Simulation summary

## MgZr12Al3 in #123
r2SCAN results
wavelength of the dip in reflectivity: 410 nm
reflectivity at the bottom of the spectral dip: 53 %

## V8Ru in #139
r2SCAN results
wavelength of the dip in reflectivity: 420 nm
reflectivity at the bottom of the spectral dip: 55 %

## PtSn2 in #58
r2SCAN results
wavelength of the dip in reflectivity: 580 nm
reflectivity at the bottom of the spectral dip: 44 %

## Mg2Ir5GeB2 in #127
r2SCAN results
wavelength of the dip in reflectivity: 690 nm
reflectivity at the bottom of the spectral dip: 42 %

## BaAu2Zn in #62
r2SCAN results
wavelength of the dip in reflectivity: 500 nm
reflectivity at the bottom of the spectral dip: 50 %

## Ca3Pt2Sb3 in Cmcm
r2SCAN results
wavelength of the dip in reflectivity: 550 nm
reflectivity at the bottom of the spectral dip: 41 %

## TiRhIrAl in #216
r2SCAN results
wavelength of the dip in reflectivity: 460 nm
reflectivity at the bottom of the spectral dip: 41 %

## BaPt in P63/mmc
r2SCAN results
wavelength of the dip in reflectivity: 530 nm
reflectivity at the bottom of the spectral dip: 30 %

## Sr3Pt2Zn3 in #63
r2SCAN results
wavelength of the dip in reflectivity: 590 nm
reflectivity at the bottom of the spectral dip: 48 %

## LaCuSi in #71
r2SCAN results
wavelength of the dip in reflectivity: 670 nm
reflectivity at the bottom of the spectral dip: 42 %

## Ba3Nb2O7 in #65
r²SCAN+rVV10 results
wavelength of the dip in reflectivity: 540 nm
reflectivity at the bottom of the spectral dip: 2 %

## Ca2NiCu3Sb4 in #115
r2SCAN results
wavelength of the dip in reflectivity: 630 nm
reflectivity at the bottom of the spectral dip: 37 %

## Y3Ni2PtIn3 in #189
r2SCAN results
wavelength of the dip in reflectivity: 630 nm
reflectivity at the bottom of the spectral dip: 47 %

## LaIr in P63/mmc
r2SCAN results
wavelength of the dip in reflectivity: 660 nm
reflectivity at the bottom of the spectral dip: 42 %

## Ca8Au2N3 in C2/m
r2SCAN results
wavelength of the dip in reflectivity: 670 nm
reflectivity at the bottom of the spectral dip: 12 %

## ScAu2Zn3 in #191
r2SCAN results
wavelength of the dip in reflectivity: 490 nm
reflectivity at the bottom of the spectral dip: 46 %

## CaScIn2 in P4/mmm
r2SCAN results
wavelength of the dip in reflectivity: 400 nm
reflectivity at the bottom of the spectral dip: 47 %

## SrLa2Au3 in P4/mmm
r2SCAN results
wavelength of the dip in reflectivity: 410 nm
reflectivity at the bottom of the spectral dip: 21 %

## Zr2SbP in P63/mmc
r2SCAN results
wavelength of the dip in reflectivity: 470 nm
reflectivity at the bottom of the spectral dip: 43 %

## Y3Zr3TaN8 in R-3m
r2SCAN results
wavelength of the dip in reflectivity: 650 nm
reflectivity at the bottom of the spectral dip: 5 %

## Sc3Ir3Ge2Si in #189
r2SCAN results
wavelength of the dip in reflectivity: 500 nm
reflectivity at the bottom of the spectral dip: 39 %

## LuRu3B2 in #191
r2SCAN results
wavelength of the dip in reflectivity: 530 nm
reflectivity at the bottom of the spectral dip: 43 %

## Pd4InSe8 in #216
r2SCAN results
wavelength of the dip in reflectivity: 480 nm
reflectivity at the bottom of the spectral dip: 44 %

## Y2MgP in R-3m
r²SCAN+rVV10 results
wavelength of the dip in reflectivity: 710 nm
reflectivity at the bottom of the spectral dip: 25 %

## LaGaSi in Pmma
r2SCAN results
wavelength of the dip in reflectivity: 480 nm
reflectivity at the bottom of the spectral dip: 43 %

## La3Ir2Pd2Si4 in #71
r2SCAN results
wavelength of the dip in reflectivity: 530 nm
reflectivity at the bottom of the spectral dip: 38 %

## YZrAs2 in #123
r2SCAN results
wavelength of the dip in reflectivity: 660 nm
reflectivity at the bottom of the spectral dip: 33 %

## HfPd2Cu in #123
r2SCAN results
wavelength of the dip in reflectivity: 420 nm
reflectivity at the bottom of the spectral dip: 38 %

## Y2PS in #166
r2SCAN results
wavelength of the dip in reflectivity: 630 nm
reflectivity at the bottom of the spectral dip: 3 %

## MgHf4Ru5 in #123
r2SCAN results
wavelength of the dip in reflectivity: 500 nm
reflectivity at the bottom of the spectral dip: 44 %

## ZrCo4Ga in #216
r2SCAN results
wavelength of the dip in reflectivity: 400 nm
reflectivity at the bottom of the spectral dip: 53 %

## KInGe in #129
r2SCAN results
wavelength of the dip in reflectivity: 440 nm
reflectivity at the bottom of the spectral dip: 39 %